Computed values

According to HSE06 hybrid DFT, Fe substituting for Pt (site 3 of 3) in NbV4Pt5 [P4/mmm] (20% Fe) has a D(E) averaged from about 0.4 eV below to about 0.4 eV above E_F of 0.518 states/eV per atom. At the DFT-LDA level, Cd at the Al position (CdAl) in CaMgAl₄ [#216] (6.25% Cd substitution) (remark: doubtful: the cell isn't fully relaxed) shows a D(E) averaged from about 0.4 eV below to about 0.4 eV above E_F of 0.514 states/eV per atom.